First-principles data

Within DFT-r2SCAN, the (001) surface of MnP-type FeAs (Pnma) (11.8 Å film) (remark: not the ground state; doubtful: it includes the strain energy of another functional's geometry) is found to have a surface energy of 1.02 J/m².
Within DFT-r2SCAN, TiGeO$_4$ (I-4m2, no. 119) is found to have a computed band gap of 2.83 eV.